DFT results

optB88-vdW//r2SCAN+rVV10 predicts that the reaction Hf(NMe2)4 → C8H23HfN4* + H* (by C-H scission; Hf(NMe2)4 = tetrakis(dimethylamido)hafnium) at a full inhibitor layer of trimethoxy(propyl)silane (bound by Si(nPr)(OMe)3 → SiC6H15O3* + ½ H2; 1.9 per nm²) on clean Ru(0001) surface (1.57 nm² periodic slab model) (remark: not checked against measurements) has a transition-state energy relative to the separated reactants of 0.55 eV, a surface reaction barrier starting from the adsorbed state of 1.50 eV, a transition-state destabilization by the inhibitor (positive if raised), inhibited minus uninhibited surface at their respective best sites of 3.27 eV and a reaction energy from the separated reactants to the adsorbed products of -0.15 eV.